Computed values

MoI₃ on Si-terminated Mo₃Si(110) with 17.7 preadsorbed Si atoms per nm², 1.35 nm² surface supercell by rev-vdW-DF2 (remark: the surface itself rearranges; the search may have missed a lower arrangement of the layer) => shortest Mo–Si bond length between adsorbate and surface 2.44 Å, shortest I–Si bond length between adsorbate and surface 2.69 Å, max. Mo-I bond length (adsorbate) 2.98 Å
bare Ge(100) showing the p(2×2) buckled-dimer structure, reaction WF5* → WF4* + F* (further dissociation; following WF6 → WF5* + F*; the grafted W is bonded to one Ge of the surface), surface cell area 1.28 nm² by transition-state theory on rev-vdW-DF2//r2SCAN+rVV10 (remark: not checked against measurements) => log10 of the rate constant in s⁻¹ at 100 °C 5.6, log10 of the rate constant in s⁻¹ at 200 °C 7.0, log10 of the rate constant in s⁻¹ at 300 °C 8.0, log10 of the rate constant in s⁻¹ at 400 °C 8.7
iridium (100) surface with adsorbed CH₃, 1.19 nm² surface supercell by r2SCAN+rVV10//rev-vdW-DF2 (remark: a forced packing, past saturation) => average chemisorption or physisorption energy per adsorbate at 10.9 per nm², negative if bound -1.90 eV, average chemisorption or physisorption energy per adsorbate at 11.8 per nm², negative if bound -1.71 eV
bare W(110) slab, O atom (bonded to C) of intact adsorbed tricarbonyl(1,3-cyclohexadiene)ruthenium, adsorbate coverage of 0.88 per nm² by r2SCAN ΔSCF on r2SCAN+rVV10 geometries (remark: its lab check passed, but had no case like this; partly dissociated, with a bond stretched by over 18%; a charge-transfer final state, so the main line may lie higher) => BE(O 1s) relative to the Fermi edge with single-line experimental calibration 532.55 eV
hexagonal BN, nearest-neighbor Mg_B–Mg_B pair, at the measured lattice, charge -1, spin 1/2, about C1 symmetry, nucleus: N with 2 B at 1.40 Å and 1 Mg at 1.94 Å, 2.73 Å from the atom with the most spin by r2SCAN on HSE06 geometries (remark: this charge is never the stable one; in a test radical the isotropic part was over 25% off the all-electron value) => isotropic part of the nitrogen-14 hyperfine tensor 15.6 MHz, ¹⁴N dipolar HFCC A_dip (A∥ = A_iso + 2A_dip) 3.41 MHz
initially bare tetragonal SrTiO3(001), SrO-ended, after replacing 2.5 O per nm² by 2 F each, removal of one surface atom as SrF2(g), 1.21 nm² cell by rev-vdW-DF2//r2SCAN+rVV10 (remark: not checked against measurements; an upper bound) => E_rem, lowest value among the sites found, any ligands sourced from the surface 3.72 eV
the reaction SiH2I* → SiH2* + I* on Si-terminated HfSi(210) (axes b < c < a) by harmonic transition-state theory on optB88-vdW//rev-vdW-DF2 (remark: the same calculation in rev-vdW-DF2 missed its lab check on barriers) => log10 of the forward rate constant in s⁻¹ at 200 °C 12.5, log10 of the forward rate constant in s⁻¹ at 300 °C 12.5, log10 of the forward rate constant in s⁻¹ at 400 °C 12.5, log₁₀(k_−1/s⁻¹), reverse step, per site with θ = 1 for each reacting adsorbate, T = 300 °C 10.4
isolated Co adatom on Ru(0001) with 25% Ti in the top layer by transition-state theory on PBEsol with r2SCAN+rVV10's prefactor (remark: not checked against measurements; the added element's arrangement is assumed) => single-path hopping rate in the most favorable direction at 25 °C 14 s⁻¹, single-path hopping rate in the most favorable direction at 100 °C 2700 s⁻¹, single-path hopping rate in the most favorable direction at 250 °C 1.1e+06 s⁻¹, single-path hopping rate in the most favorable direction at 400 °C 3.2e+07 s⁻¹
O vacancy near the o-HfO₂(100)/a-SiO₂ interface, 5.0 Å into the amorphous SiO2 from interface 1, total charge +1, reaction: Si-H-Si → Si-Si + H on a nearby anion by HISS (remark: one path at one site in one model; not checked against measurements) => barrier for the forward reaction 1.66 eV
Pd₂Al₃ (P-3m1) by DFT (r2SCAN) => bulk electronic density of states at EF 0.220 states/(eV atom)
clean GaN(10-10) surface, Al atom (in C2H5Al; bonded to C, and to 2 N and Ga of the surface) of reacted AlEt3 (split into C2H5Al (on Ga and N) and 2 × C2H5 (on Ga)), adsorbate coverage of 1.01 per nm² by r2SCAN ΔSCF on r2SCAN+rVV10 geometries (remark: its lab check passed, but had no case like this; its calibration, in a metal, may not carry over; other products may be lower) => Al 2p3/2 BE (vs. E_vac of the adsorbate-free surface, one-point calibration to experiment) 79.12 eV
bromellite (BeO), As_O defect, defect charge of -1 by r2SCAN + T-matrix (remark: not checked against measurements; the defect's scattering is probably a little low; a charged defect's resonance can depend on the cell's size; the change in the bonds probably reaches beyond the atoms calculated) => lowest resonance frequency of phonon scattering from scattering phase shifts, sharp and broad resonances alike 5.4 THz
Ge₄SeS₃ (P-1), Br_Se defect, atomically ordered alloy, each species in equilibrium with its pure elemental phase by hybrid DFT (HSE06) (remark: not checked against measurements) => formation energy with the Fermi level at midgap 0.41 eV, favoured charge state with the Fermi energy at the middle of the band gap 1 e, E_f(q = +1, EF = E_VBM) -0.41 eV, E_f(q = -1, EF = E_VBM) 2.56 eV
vitreous La₂Hf₂O₇, reaction La-O + NH3 → La-NH2 + H-O of one molecule with one La-O bond, one representative bond of length 2.57 Å between the attacked La (bound to 6 O) and the departing O (bound to 4 La, at 97°, 98° and 146° to the bond) by r2SCAN+rVV10 (remark: this method missed its lab check on reaction energies; a learned potential made the glass; other bonds change too; the search is unsure in glasses with a metal; the attacked bond doesn't fully break) => reaction Gibbs energy at 25 °C and 1 bar partial pressure of each gas 1.34 eV, reaction Gibbs energy at 400 °C and 1 bar partial pressure of each gas 1.97 eV, reaction Gibbs energy at 900 °C and 1 bar partial pressure of each gas 2.76 eV
CuAu-I ordered InGaAs2 (P-4m2), Sb on Ga's site, an ordered alloy, in its lowest form at each charge by hybrid DFT (HSE06) (remark: not checked against measurements) => formation enthalpy change ΔHf of the defect (q = +2, EF = E_VBM) at -1.5% hydrostatic volumetric strain 110 meV, formation enthalpy change ΔHf of the defect (q = +2, EF = E_VBM) at +1.5% hydrostatic volumetric strain -107 meV, formation energy at -2% (001) biaxial strain relative to the unstrained crystal, charge state +2, Fermi level at the valence band maximum 292 meV, formation energy at +2% (001) biaxial strain relative to the unstrained crystal, charge state +2, Fermi level at the valence band maximum -203 meV, change in defect formation energy at -1% strain under uniaxial stress along [100] of the tetragonal cell for charge state +2, Fermi level at the VBM 147 meV, change in defect formation energy at +1% strain under uniaxial stress along [100] of the tetragonal cell for charge state +2, Fermi level at the VBM 2 meV
amorphous In-Ga mixed oxide with a molar In-to-Ga ratio of 2:1, O atom (neighbours In at 2.08 Å (which has 6 O), In at 2.12 Å (6 O), In at 2.19 Å (6 O)), quenched structure 8, no defects, broadening of 1 eV, energy axis shifted so the ZnO peak matches experiment by r2SCAN with half a core hole (remark: such values missed their lab check; a learned potential made the glass) => oxygen K-edge XAS onset (0.25 Mb cross-section threshold) 531.05 eV, normalized first moment of the O K-edge XAS spectrum over 528–548 eV 538.47 eV, O K-edge XAS peak position (1st of 3 peaks) 533.1 eV, energy position of oxygen K-edge XANES peak 2 of 3 540.7 eV, photon energy at the 3rd of 3 O K-edge absorption maxima 547.1 eV
6-atom Mo cluster on the bare, p(2×2)-reconstructed Si(100) surface with buckled dimers, lowest-energy structure found, unreacted with the surface by r2SCAN+rVV10 (remark: this method missed its lab check; may include a change of the surface itself; an atom lies within the surface; rests on an intact structure that is metastable against reacting with the surface; the heaped form may be barely stable, or a saddle) => formation energy per metal atom (reference: bulk metal) 1.26 eV, Eb/n relative to isolated gas-phase atoms (positive = bound) 4.73 eV, energy required to break up into separate 4- and 2-atom clusters on the surface 0.33 eV, energy required to break up into separate 3- and 3-atom clusters on the surface 1.29 eV
wurtzite-structure AlN containing 12.5 at.% gallium and 12.5 at.% gadolinium relative to total cations, zero external stress, single Al₃₆Ga₆Gd₆N₄₈ SQS cell, lowest-lying free (unconstrained) switching path found, 48-f.u. cell by DFT (r2SCAN) (remark: not checked against measurements) => ferroelectric switching energy barrier 64.1 meV per formula unit
clean InP(110) surface, reaction CBr4(g) → CBr3* + Br* (dissociative adsorption; CBr3 goes to the P atom and Br to the In atom) at two top atoms that face each other across a trough (bare In and bare P), surface cell area 1.47 nm² by transition-state theory on r2SCAN+rVV10 (remark: this method missed its lab check on barriers) => log10 of the rate in s⁻¹ per unoccupied site for gas-phase reactant at 1 Torr crossing the barrier at 400 °C 3.5, log10 of the rate in s⁻¹ per unoccupied site for gas-phase reactant at 1 Torr crossing the barrier at 550 °C 3.3, log10 of the rate in s⁻¹ per unoccupied site for gas-phase reactant at 1 Torr crossing the barrier at 700 °C 3.3, common logarithm of the rate constant in s⁻¹ for the adsorbed reactant to cross the barrier at 400 °C 9.9, common logarithm of the rate constant in s⁻¹ for the adsorbed reactant to cross the barrier at 550 °C 10.6, common logarithm of the rate constant in s⁻¹ for the adsorbed reactant to cross the barrier at 700 °C 11.1
the gas-phase oxygen transfer Ru(cymene) + N2O → RuO(cymene) + N2, cymene: p-cymene by ωB97M-V//ωB97X-D3(BJ) (ωB97X-V for some structures) (remark: this method missed its lab check on activation energies; a lower saddle may exist; a far lower saddle may exist) => activation enthalpy at 298 K relative to the separated reactants on the singlet surface -20.1 kJ mol⁻¹
the aqueous cleavage of the Si-Ge bond of Si(OH)3-Ge(GeH3)3 (a cluster model of SiGe) by OH⁻, 3 further explicit waters, etchant at 1 mol/L, associative path by PBE0-D3(BJ)/SMD//B3LYP-D4 (remark: this method missed its lab check; ωB97M-V's barriers for Ge and SiGe are far above those from measured etch rates) => ΔG‡ at 25 °C (maximum rise in G from the reactants or any prior minimum) 60.3 kJ mol⁻¹, log₁₀(k_TST/s⁻¹) per bond (25 °C, [etchant] = 1 M) 2.2
Hf (P6₃/mmc), interstitial Cl diffusion by r2SCAN+rVV10 on rescaled r2SCAN geometries (remark: not checked against measurements) => activation barrier for 3D migration neglecting zero-point vibrational energy 2.23 eV, energy barrier to diffusion in 3D with zero-point vibrational energy from r2SCAN 2.21 eV
wurtzite AlN (P6₃mc), nearest-neighbor S_N–V_Al pair, net magnetization 1 μB (q = -1), 0 μB (q = -2) by DD-r2SCAN (remark: such values missed their lab check) => energy released on relaxing charge state -1 from the equilibrium geometry of charge state -2 to its own 0.83 eV, dimensionless Huang–Rhys coupling constant S for the defect relaxing in charge state -1 from its charge -2 geometry 13, 1D effective phonon energy ħΩ, charge -1, -1/-2 CCD 57 meV, energy released on relaxing charge state -2 from the equilibrium geometry of charge state -1 to its own 0.86 eV, dimensionless Huang–Rhys coupling constant S for the defect relaxing in charge state -2 from its charge -1 geometry 12, 1D effective phonon energy ħΩ, charge -2, -1/-2 CCD 62 meV
amorphous-phase Ga₂O₃, O atom (neighbours Ga at 1.91 Å (which has 4 O), Ga at 1.93 Å (5 O), Ga at 2.24 Å (5 O), Ga at 2.27 Å (5 O); 1.55 Å from the defect) at an O vacancy (charge +2; the missing O was bonded to 3 Ga; nearest metals Ga at 1.7 Å, Ga at 2.0 Å, Ga at 2.8 Å, Ga at 3.3 Å and Ga at 3.3 Å) by DFT (r2SCAN) (remark: not checked against measurements; a learned potential made the glass; includes a lasting rearrangement of the glass; without the cell's charged background, about 0.2 eV higher per unit of positive charge; with the core hole its sign may differ) => O 1s binding energy shift in the initial-state approximation, relative to the O mean in the pristine film 0.44 eV, O 1s binding energy shift in the initial-state approximation, relative to the same atom without the defect 0.63 eV
Cu at the coincidence-site interface formed by Mo(110) and wurtzite-type AlN(000-1) with N termination, most stable site, solute coverage 1 atom per 0.84 nm², 6:5 coincidence cell, 19.5° rotation, AlN strained 1.4% and -0.6% by DFT (r2SCAN) (remark: an idealized interface, with no sites tried inside the AlN) => nearest Mo neighbor distance of the Cu solute 2.55 Å, nearest N neighbor distance of the Cu solute 2.63 Å, nearest Al neighbor distance of the Cu solute 2.86 Å, net atomic charge of the Cu solute (Bader) -0.21 e, magnetic moment of the Cu solute (Hirshfeld) 0.00 Bohr magnetons, Voronoi cell volume of the Cu solute 15.1 Å3
corundum (Al₂O₃), Se_O defect, q = +4, off-site relaxation to a geometry resembling Se_i + neighboring vacancy by DFT-PBEsol => smallest eigenvalue of the on-site force-constant matrix of Se 10.3 eV/Å², on-site IFC of Se (intermediate axis) 28.5 eV/Å², maximum principal value of the onsite force-constant tensor Φii of the selenium atom 32.0 eV/Å²
pristine RuAl(110), ordered monolayer of the thiol C11H24OS (R-SH → RS* + ½ H2, R = 11-hydroxyundecyl), Γ = 3.99 molecules nm⁻², 1/cell by rev-vdW-DF2 (remark: this kind of calculation missed its lab check; r2SCAN+rVV10's magnetism here may be an artefact; such changes were mostly too negative) => change in work function after coating (Δφ) -1.18 eV
m-ZrO₂, As_O defect, 4-coordinate O site, mean O–Zr bond length 2.21 Å, spin-only moments 0 μB (charge +3) and 1 μB (charge +2), charge +2 in a higher-lying local minimum by hybrid DFT (HSE06) (remark: it has rearranged away from the named sites; one charge is never the lowest (negative U); such energies were too low in their lab check) => vertical electron photoionization energy of the defect in charge state +2 1.76 eV
amorphous In-Ga-Zn oxide (In:Ga:Zn = 3:2:1), O atom (of a hydroxyl; neighbours Ga at 2.04 Å (which has 5 O), In at 2.22 Å (6 O), In at 2.41 Å (6 O); H at 0.972 Å; 0.97 Å from the defect) at interstitial H (charge +1; as a hydroxyl; nearest metals Ga at 2.5 Å, In at 2.6 Å, In at 2.8 Å, In at 3.1 Å and In at 3.3 Å) by LAK ΔSCF on r2SCAN geometries (remark: a learned potential made the glass; without the cell's charged background, about 0.2 eV higher per unit of positive charge) => ΔEB(O 1s) with respect to the pristine-film O average 1.95 eV
one Ne atom on free-standing monolayer 1H-MoS2 with a vacancy of one Mo and three of its S neighbours (cut from the upper face), at the top of the permeation barrier by HSE06-D3(BJ) on r2SCAN+rVV10 geometries (remark: the defect has reconstructed, with an atom moved to another site) => largest antiparallel atomic moment, magnitude in the PAW sphere 0.72 Bohr magnetons, largest site-projected magnetic moment, absolute value within its PAW sphere 0.72 Bohr magnetons, calculated Γ-point band gap (77-atom sheet supercell) 1.25 eV
bare (001) surface of C54-TiSi₂, C atom (bonded to 3 H and N; one of 8 alike) of intact adsorbed Zr(NMe2)4, adsorbate coverage of 0.64 per nm² by r2SCAN ΔSCF on r2SCAN+rVV10 geometries (remark: its lab check passed, but had no case like this; the thin slab distorts; the surface is metastable, as it has a lower form; a bond of the surface opens) => BE(C 1s) relative to the Fermi edge with single-line experimental calibration 285.92 eV
amorphous-phase In₂O₃, O atom (neighbours In at 2.07 Å (which has 6 O), In at 2.16 Å (6 O), In at 2.19 Å (6 O), In at 2.28 Å (7 O)), quenched structure 6, no defects, broadening of 1 eV, energy axis shifted so the ZnO peak matches experiment by r2SCAN with half a core hole (remark: such values missed their lab check; a learned potential made the glass) => oxygen K-edge XAS onset (0.25 Mb cross-section threshold) 531.96 eV, normalized first moment of the O K-edge XAS spectrum over 528–548 eV 538.49 eV, O K-edge XAS peak position (1st of 2 peaks) 533.9 eV, energy position of oxygen K-edge XANES peak 2 of 2 539.3 eV